isolated slab with 8 metal-atom layers built from bulk ferroelectric Pca21 Hf₀.₅Zr₀.₅O₂ in the (011) orientation, P ∥ c, alt. Hf/Zr planes, O swapped for NH on both sides, 1 per side per 37 Å²
functional: PBEsol on r²SCAN+rVV10 geometries
remark: not checked against measurements
energy of the crystal that it was cut from relative to the bulk monoclinic (P21/c) phase: 55.2 meV per cation